First-principles data

Compound	Case	Method	Remark	Elastic dipole P at charge -1, Fermi level at the valence band maximum, with P<sub>ij</sub> = P δ<sub>ij</sub> (positive for expansion of the host) [eV]
zincblende indium(III) phosphide	substitutional Ir on the In site, most favourable atomic arrangement for each defect charge	DD-r2SCAN	the spin is unsure	-6.7